Calculated properties

crystal & symmetry & theory & DOS within ~0.2 eV of E$_F$ [states/eV per atom] \\
\hline
SnGePb4 & P3m1 & DFT-PBEsol & 0.233 \\